Computed values

formula; space group; theory; result
Rh4Pt3Sn; No. 12; DFT-r2SCAN; "4d-projected local density of states at the Fermi level per eV per rhodium atom 1.78; 5d-projected local density of states at the Fermi level per eV per platinum atom 1.23; 5s-projected local density of states at the Fermi level per eV per tin atom 0.030; 5p-projected local density of states at the Fermi level per eV per tin atom 0.19"
Ni2PtAu; No. 129; DFT-r2SCAN; "3d-projected local density of states at the Fermi level per eV per nickel atom 1.23; 5d-projected local density of states at the Fermi level per eV per platinum atom 0.62; 5d-projected local density of states at the Fermi level per eV per gold atom 0.13"